First-principles data

* a single Mn adatom on Au(100): r2SCAN+rVV10 d(ad–Au), shortest, most stable site 2.60 Å, adatom z coordinate at its ground-state site, with the clean surface's topmost atom at z = 0 1.49 Å, Bader charge at the lowest-energy site 0.93 e, abs(ms) of the adatom from Hirshfeld partitioning, lowest-energy adsorption site 4.68 Bohr magnetons